Calculated properties

A boron–arsenic defect pair (B_{C}–As_{C}) in cubic diamond (C) (in its lowest form at each charge) was studied in DFT-HSE06, where its lowest eigenvalue of the elastic dipole tensor in charge state 0 (positive for lattice expansion) equals 35.6 eV, its intermediate eigenvalue of the elastic dipole tensor in charge state 0 (positive for lattice expansion) equals 36.2 eV and its maximum eigenvalue of the elastic dipole tensor P_ij for q = 0 (positive = expansive) equals 36.2 eV.
Within DFT-r2SCAN, bismuth substituting for indium (Bi_{In}) in bixbyite In2O3 in #206 (in its lowest form at each charge) (remark: not checked against measurements) is found to have a lowest eigenvalue of the elastic dipole tensor in charge state 0 (positive for lattice expansion) of 8.2 eV, an intermediate eigenvalue of the elastic dipole tensor in charge state 0 (positive for lattice expansion) of 10.3 eV and a maximum eigenvalue of the elastic dipole tensor P_ij for q = 0 (positive = expansive) of 11.6 eV.
Within DD-r2SCAN, a copper–gallium defect pair (Cu_{i}–Ga_{Si}) in Si-I (in its lowest form at each charge) is found to have a lowest eigenvalue of the elastic dipole tensor in charge state 0 (positive for lattice expansion) of 4.4 eV, an intermediate eigenvalue of the elastic dipole tensor in charge state 0 (positive for lattice expansion) of 4.4 eV and a maximum eigenvalue of the elastic dipole tensor P_ij for q = 0 (positive = expansive) of 5.3 eV.
Within DFT-HSE06, the phosphorus interstitial (P_{i}) in zinc-blende Si0.5Ge0.5 (an ordered alloy, in the lowest form on its migration path) (remark: a rival form or path lies close; not checked against measurements) is found to have a lowest principal value of the defect elastic dipole, q = -1, Fermi energy at the valence-band maximum (expansion positive) of 3.0 eV, an intermediate principal component of the defect elastic dipole in charge state -1, Fermi energy at the valence-band maximum, positive for a defect that expands the host of 5.7 eV and a P_1 in the -1 charge state for E_F = E_v (elastic dipole principal values ordered P_1 ≥ P_2 ≥ P_3, positive for dilatation of the crystal) of 21.2 eV.
Within DFT-PBEsol, Ge on Ga's site next to a vacancy of Ga in zinc-blende GaAs in F-43m (in the lowest form on its migration path) (remark: the same calculation in r2SCAN missed its lab check) is found to have a lowest principal value of the defect elastic dipole, q = -2, Fermi energy at the valence-band maximum (expansion positive) of -8.8 eV, an intermediate principal component of the defect elastic dipole in charge state -2, Fermi energy at the valence-band maximum, positive for a defect that expands the host of -8.5 eV and a P_1 in the -2 charge state for E_F = E_v (elastic dipole principal values ordered P_1 ≥ P_2 ≥ P_3, positive for dilatation of the crystal) of -8.0 eV.
Silicon substituting for nitrogen (Si_{N}) in wurtzite AlN (in its lowest form at each charge) was studied in DFT-r2SCAN (remark: not checked against measurements), where its lowest principal value of the defect elastic dipole, q = +1, Fermi energy at the valence-band maximum (expansion positive) equals 17.0 eV, its intermediate principal component of the defect elastic dipole in charge state +1, Fermi energy at the valence-band maximum, positive for a defect that expands the host equals 22.6 eV and its P_1 in the +1 charge state for E_F = E_v (elastic dipole principal values ordered P_1 ≥ P_2 ≥ P_3, positive for dilatation of the crystal) equals 25.7 eV.
A vacancy–chlorine defect pair (v_{O}–Cl_{O}) in α-Al2O3 (in the lowest form on its migration path) was studied in DFT-HSE06 (remark: a rival form or path lies close; not checked against measurements), where its lowest principal value of the defect elastic dipole, q = +1, Fermi energy at the valence-band maximum (expansion positive) equals 8.2 eV, its intermediate principal component of the defect elastic dipole in charge state +1, Fermi energy at the valence-band maximum, positive for a defect that expands the host equals 11.9 eV and its P_1 in the +1 charge state for E_F = E_v (elastic dipole principal values ordered P_1 ≥ P_2 ≥ P_3, positive for dilatation of the crystal) equals 25.8 eV.
Within DFT-r2SCAN, sulfur substituting for molybdenum (S_{Mo}) in α-MoSi2 in #139 (remark: not checked against measurements) is found to have an algebraically smallest eigenvalue of P_ij, the elastic dipole tensor (positive if the crystal expands) of 8.5 eV, an intermediate eigenvalue of the elastic dipole tensor (positive for lattice expansion) of 8.5 eV and a maximum eigenvalue of the elastic dipole tensor P_ij (positive = expansive) of 13.7 eV.